Computed values

Calculations on a shorted capacitor of polar (Pca21) Hf0.5Zr0.5O2 (001) between Mo(110) electrodes (8 cation planes thick, ordered alloy, bcc Mo strained to fit the film, single domain, polarization counted from cubic fluorite, with Si in place of all the outermost cations at its top interface, at the top electrode) with PBEsol with a finer k-mesh on r²SCAN+rVV10 geometries (remark: the same calculation in r2SCAN+rVV10 missed its lab check; an interface reacted; includes any change in the interface's bonding) yield an n-type SBH difference between polarization states (away from minus toward the electrode) of 0.55 eV. Calculations on the short-circuited Zr/wz-GaN/Zr heterostructure with all layers (0001)-oriented (8 cation planes thick, hcp Zr strained to fit the film, single domain) with RPBE on r²SCAN+rVV10 geometries (remark: the same calculation in r2SCAN+rVV10 missed its lab check; an electrode reconstructed; an interface reacted; includes any change in the interface's bonding) yield an n-type SBH difference between polarization states (away from minus toward the electrode) of -1.20 eV. Calculations on a short-circuited Mo(111)/wurtzite AlN(0001)/Mo(111) capacitor (8 cation layers thick, bcc Mo strained to match the film, abrupt interfaces, single domain) with PBEsol with a finer k-mesh on r²SCAN+rVV10 geometries (remark: the same calculation in r2SCAN+rVV10 missed its lab check; an electrode reconstructed; includes any change in the interface's bonding) yield an n-type SBH difference between polarization states (away from minus toward the electrode) of 0.01 eV. With PBEsol on r²SCAN+rVV10 geometries, we obtain for the short-circuited Ti/wz-AlN/Ti heterostructure with all layers (0001)-oriented (8 cation planes thick, hcp Ti strained to fit the film, single domain) (remark: the same calculation in r2SCAN+rVV10 missed its lab check; the electrode is strained by up to 5.9%; an interface reacted; includes any change in the interface's bonding) an n-type SBH difference between polarization states (away from minus toward the electrode) of -0.98 eV. Calculations on a shorted capacitor of polar (Pca21) Hf0.5Zr0.5O2 (001) between W(110) electrodes (8 cation planes thick, ordered alloy, at -2% biaxial strain, bcc W strained to fit the film, abrupt single-domain model, polarization counted from cubic fluorite) with TASK on r²SCAN+rVV10 geometries (remark: the same calculation in r2SCAN+rVV10 missed its lab check; includes any change in the interface's bonding) yield an n-type SBH difference between polarization states (away from minus toward the electrode) of -0.27 eV. Calculations on an orthorhombic (Pca2_1) HfO2(001) ferroelectric capacitor with N-terminated VN(111) electrodes at zero bias (8 cation layers, rock-salt VN strained to match the film, abrupt interfaces, single domain, polarization referenced to cubic fluorite) with spin-polarized r²SCAN+rVV10 on geometries relaxed without spin (remark: the same calculation in r2SCAN+rVV10 missed its lab check; an electrode reconstructed; includes any change in the interface's bonding) yield an n-type SBH difference between polarization states (away from minus toward the electrode) of -1.58 eV. Calculations on a shorted capacitor of wurtzite Al0.67Sc0.33N (0001) between Pt(111) electrodes (8 cation planes thick, ordered alloy with zigzag chains of the rarer cation, at -1% biaxial strain, fcc Pt strained to fit the film, abrupt single-domain model) with PBEsol on r²SCAN+rVV10 geometries (remark: the same calculation in r2SCAN+rVV10 missed its lab check; includes any change in the interface's bonding) yield an n-type SBH difference between polarization states (away from minus toward the electrode) of -0.34 eV. With spin-polarized r²SCAN+rVV10 on geometries relaxed without spin, we obtain for a shorted KNbO3-based FeCAP (P4mm phase, (001) orientation) with Pt(001) electrodes (17 cation planes thick, ending in NbO2, fcc Pt strained to fit the film, abrupt single-domain model) (remark: the same calculation in r2SCAN+rVV10 missed its lab check; sensitive to the k-mesh; carriers spilled into the film in r2SCAN+rVV10, so barriers and fields reflect a pinned band edge, not the interface; includes any change in the interface's bonding) an n-type SBH difference between polarization states (away from minus toward the electrode) of 0.54 eV. Calculations on a (001)-oriented SrRuO3/P4mm-BaTiO3/SrRuO3 heterostructure with RuO2-terminated electrodes under short-circuit boundary conditions (17 cation planes thick, ending in BaO, cubic perovskite SrRuO3 strained to fit the film, abrupt single-domain model, with Pb in place of all the outermost cations at its top interface, at the bottom electrode) with PBEsol with a finer k-mesh on r²SCAN+rVV10 geometries (remark: the same calculation in r2SCAN+rVV10 missed its lab check; sensitive to spin; a band edge may be pinned at the Fermi level; a band edge is near the Fermi level in r2SCAN+rVV10, so carriers may spill into the film; includes any change in the interface's bonding) yield an n-type SBH difference between polarization states (away from minus toward the electrode) of 0.75 eV. With spin-polarized r²SCAN+rVV10 on geometries relaxed without spin, we obtain for an MFM capacitor of tetragonal (P4mm) KNbO3 (001) with its VN(001) top and bottom electrodes shorted (17 cation planes thick, ending in NbO2, rock-salt VN strained to fit the film, abrupt single-domain model) (remark: the same calculation in r2SCAN+rVV10 missed its lab check; sensitive to the k-mesh; carriers spilled into the film in r2SCAN+rVV10, so barriers and fields reflect a pinned band edge, not the interface; includes any change in the interface's bonding) an n-type SBH difference between polarization states (away from minus toward the electrode) of 0.02 eV. Calculations on an orthorhombic (Pca2_1) Hf0.5Zr0.5O2(001) ferroelectric capacitor with V-terminated VN(111) electrodes at zero bias (8-cation-layer ordered-alloy film, NaCl-type VN coherently strained to it, single domain, atomically abrupt interfaces, cubic fluorite as the polarization reference) with PBEsol on r²SCAN+rVV10 geometries (remark: the same calculation in r2SCAN+rVV10 missed its lab check; includes any change in the interface's bonding) yield an n-type SBH difference between polarization states (away from minus toward the electrode) of -0.30 eV. With RPBE on r²SCAN+rVV10 geometries, we obtain for a wurtzite-type AlN(0001) layer contacted on both sides by grounded WSi2(110) electrodes (8 cation planes thick, tetragonal WSi2 strained to fit the film, abrupt single-domain model) (remark: the same calculation in r2SCAN+rVV10 missed its lab check; an electrode reconstructed; includes any change in the interface's bonding) an n-type SBH difference between polarization states (away from minus toward the electrode) of -0.32 eV.